Simulation summary

trigonal AsCuGaPt(11-20) surface (space group #156), 5.7 Å film by PBEsol -> mean nearest-neighbour distance 2.429 Å, slab thickness between the outermost nuclei 3.971 Å, shortest interatomic distance 2.364 Å
ZnSe, (110) film, about 8 Å thick, with O for the outermost Se by PBEsol -> mean nearest-neighbour distance 2.086 Å, geometric thickness (center to center of the outermost atoms) 4.645 Å, nearest-neighbour distance from a substitution site to the rest of the slab 1.920 Å
cubic Fe2PbRu(110) surface (space group #225), 6.5 Å film by PBEsol -> mean nearest-neighbour distance 2.604 Å, slab thickness between the outermost nuclei 5.365 Å, shortest interatomic distance 2.528 Å
rhombohedral CIn2Te(11-20) surface (space group #160), 7.9 Å film by PBEsol -> mean nearest-neighbour distance 2.318 Å, slab thickness between the outermost nuclei 6.859 Å, shortest interatomic distance 2.109 Å
orthorhombic IrMgMn2(100) surface (space group #40), 4.5 Å film by PBE (remark: not the ground state) -> mean nearest-neighbour distance 2.590 Å, slab thickness between the outermost nuclei 2.750 Å, shortest interatomic distance 2.538 Å
CuAl4, (001) film, about 12 Å thick ({311} on the underlying cubic axes), with In for the outermost Al by PBE -> mean nearest-neighbour distance 2.669 Å, geometric thickness (center to center of the outermost atoms) 11.38 Å, nearest-neighbour distance from a substitution site to the rest of the slab 2.910 Å
MgIn (space group P4/mmm), (110) surface, 13.7 Å film by PBEsol -> mean nearest-neighbour distance 3.147 Å, slab thickness between the outermost nuclei 11.60 Å, shortest interatomic distance 3.147 Å
tetragonal SeSiZr(100) surface (space group #129), 9.0 Å film by PBEsol -> mean nearest-neighbour distance 2.637 Å, slab thickness between the outermost nuclei 7.498 Å, shortest interatomic distance 2.474 Å
trigonal Pb2S2SnTe(11-20) surface (space group #156), 8.7 Å film by PBE -> mean nearest-neighbour distance 2.756 Å, slab thickness between the outermost nuclei 6.942 Å, shortest interatomic distance 2.627 Å
AlCV2 MAX phase(10-10) surface (space group #194), 7.5 Å film by PBEsol -> mean nearest-neighbour distance 2.141 Å, slab thickness between the outermost nuclei 6.715 Å, shortest interatomic distance 1.944 Å
Al3In3S2Se4, 2D form by r2SCAN -> mean nearest-neighbour distance 2.439 Å, geometric thickness (center to center of the outermost atoms) 5.181 Å, a-axis length 3.815 Å, b 19.92 Å, average nearest-neighbor distance around In (CN = 4) 2.644 Å, average nearest-neighbor distance around Al (CN = 4) 2.464 Å
Zn3SSe2 (space group P63mc), (10-10) surface, 10.3 Å film by PBE -> mean nearest-neighbour distance 2.376 Å, slab thickness between the outermost nuclei 8.594 Å, shortest interatomic distance 2.225 Å
PdSeS (space group P212121), (010) surface, 11.5 Å film by PBEsol -> mean nearest-neighbour distance 2.271 Å, slab thickness between the outermost nuclei 10.37 Å, shortest interatomic distance 2.226 Å
orthorhombic SiTi(010) surface (space group #65), 4.1 Å film by PBEsol -> mean nearest-neighbour distance 2.605 Å, slab thickness between the outermost nuclei 2.077 Å, shortest interatomic distance 2.584 Å
YMnSi (space group P4/nmm), (100) surface, 5.8 Å film by PBEsol -> mean nearest-neighbour distance 2.524 Å, slab thickness between the outermost nuclei 3.981 Å, shortest interatomic distance 2.352 Å
low cristobalite (O2Si), (001) face, 8.9 Å film by PBE -> mean nearest-neighbour distance 1.596 Å, slab thickness between the outermost nuclei 8.129 Å, shortest interatomic distance 1.527 Å
Fe2CoMn (space group P4/mmm), (110) surface, 3.9 Å film by PBEsol -> mean nearest-neighbour distance 2.352 Å, slab thickness between the outermost nuclei 2.020 Å, shortest interatomic distance 2.321 Å
monoclinic NbO4Y(100) surface (space group #4), 10.2 Å film by PBEsol -> mean nearest-neighbour distance 1.986 Å, slab thickness between the outermost nuclei 9.592 Å, shortest interatomic distance 1.816 Å
tetragonal Ag3Li(100) surface (space group #139), 4.0 Å film by PBEsol -> mean nearest-neighbour distance 2.743 Å, slab thickness between the outermost nuclei 2.341 Å, shortest interatomic distance 2.724 Å
rhombohedral AlCu(10-10) surface (space group #166), 4.0 Å film by PBE -> mean nearest-neighbour distance 2.508 Å, slab thickness between the outermost nuclei 2.516 Å, shortest interatomic distance 2.492 Å
zinc-blende OZn(110) surface, 11.3 Å film by r2SCAN -> mean nearest-neighbour distance 1.934 Å, slab thickness between the outermost nuclei 9.673 Å, shortest interatomic distance 1.857 Å
CdSnSb2 (space group R3m), (11-20) surface, 9.4 Å film by PBE -> mean nearest-neighbour distance 2.817 Å, slab thickness between the outermost nuclei 8.142 Å, shortest interatomic distance 2.762 Å
rhombohedral CHf2N3Zr2(11-20) surface (space group #160), 4.8 Å film by PBEsol -> mean nearest-neighbour distance 2.182 Å, slab thickness between the outermost nuclei 3.300 Å, shortest interatomic distance 2.104 Å
Na3LiS4 (space group P-6m2), (11-20) surface, 10.8 Å film by PBEsol -> mean nearest-neighbour distance 2.421 Å, slab thickness between the outermost nuclei 9.017 Å, shortest interatomic distance 2.145 Å
monoclinic Ge4Se2SnTe3(010) surface (space group #8), 8.2 Å film by PBEsol -> mean nearest-neighbour distance 2.696 Å, slab thickness between the outermost nuclei 6.680 Å, shortest interatomic distance 2.566 Å
rhombohedral BrCl2ISr2(11-20) surface (space group #160), 4.8 Å film by PBE -> mean nearest-neighbour distance 2.916 Å, slab thickness between the outermost nuclei 3.718 Å, shortest interatomic distance 2.776 Å
PbZnO2 (space group P4mm), sheet, 3 layers by r2SCAN+rVV10 -> mean nearest-neighbour distance 2.080 Å, geometric thickness (center to center of the outermost atoms) 10.38 Å, mean interlayer spacing ⟨d⟩ 4.377 Å
orthorhombic Mn2SnTi(100) surface (space group #40), 6.6 Å film by PBEsol -> mean nearest-neighbour distance 2.487 Å, slab thickness between the outermost nuclei 4.967 Å, shortest interatomic distance 2.378 Å
rock-salt YN (space group Fm-3m), (001) surface, 7.4 Å film by PBE -> mean nearest-neighbour distance 2.373 Å, slab thickness between the outermost nuclei 4.773 Å, shortest interatomic distance 2.360 Å
orthorhombic AgAu2HfZr5(100) surface (space group #42), 9.2 Å film by r2SCAN -> mean nearest-neighbour distance 2.877 Å, slab thickness between the outermost nuclei 6.837 Å, shortest interatomic distance 2.829 Å
MnSb, film, in (11-20) orientation,, about 8 Å thick, with Ni for the outermost Mn by PBEsol -> mean nearest-neighbour distance 2.533 Å, geometric thickness (center to center of the outermost atoms) 5.953 Å, nearest-neighbour distance from a substitution site to the rest of the slab 2.476 Å
alpha-CdO4S(100) surface, 6.6 Å film by PBE -> mean nearest-neighbour distance 1.617 Å, slab thickness between the outermost nuclei 5.617 Å, shortest interatomic distance 1.484 Å